First-principles data

compound  symmetry  theory  result
In6Ga  #12  r2SCAN  optical reflectivity R at 450 nm 88 %; optical reflectivity R at 550 nm 86 %; optical reflectivity R at 633 nm 85 %; optical reflectivity R at 650 nm 85 %
Li2Ni3O6  #2  HSE06  calculated smallest valence-to-conduction band separation at the same k-point 2.08 eV